Computed values

According to r2SCAN+rVV10, a neutral B atom on C's site in H-covered 4H-SiC(0001) (0.98 nm² cell) (remark: this method missed its lab check) has a segregation energy from the sixth atomic layer to the second atomic layer (negative if favourable) of -0.06 eV and a segregation energy from the sixth atomic layer to the fourth atomic layer (negative if favourable) of 0.04 eV.

At the HSE06-D3(BJ)//r2SCAN+rVV10 level, a neutral As atom on Si's site in H-covered 4H-SiC(000-1) (0.98 nm² cell) (remark: r2SCAN+rVV10 missed its lab check; a state is metallic, and so sensitive to the k-mesh; a structure isn't fully relaxed; its electronic state is in doubt) shows a segregation energy from the sixth atomic layer to the second atomic layer (negative if favourable) of 0.23 eV.

At the RPBE//r2SCAN+rVV10 level, a neutral O atom on N's site in hydrogen-terminated GaN(0001) surface (H on three top atoms in four, 1.05 nm² cell) (remark: r2SCAN+rVV10 missed its lab check; the polar slab has an unscreened field; the reference has a trapped carrier, so it depends on that one's depth) shows a segregation energy from the sixth atomic layer to the second atomic layer (negative if favourable) of -0.83 eV and a segregation energy from the sixth atomic layer to the fourth atomic layer (negative if favourable) of -0.30 eV.

According to r2SCAN+rVV10, a neutral C atom on N's site in H-covered GaN(0001) surface with (2×2) periodicity and N adatoms (1.05 nm² cell) (remark: this method missed its lab check; the polar slab has an unscreened field) has a segregation energy from the sixth atomic layer to the second atomic layer (negative if favourable) of -0.91 eV and a segregation energy from the sixth atomic layer to the fourth atomic layer (negative if favourable) of -0.08 eV.